First-principles data

* Ca32Ti7WN32(0 1 1) slab (P1): r2SCAN (remark: may be polar) E_surf 0.97 J/m2
* PuSb3(1 1 0) slab (C2/m): r2SCAN workfunction 4.36 eV
* CaMgTi2O6 (Pmc21): r2SCAN formation energy from the elements -3.28 eV per atom
* Zr5Ge3B(10-10) slab (P63/mcm): r2SCAN E_surf 1.65 J/m2